trigonal ordered InP0.5As0.5 (P3m1) by PBE+D3(BJ) -> lowest zone-centre optic mode frequency (negative when imaginary) 42.11 1/cm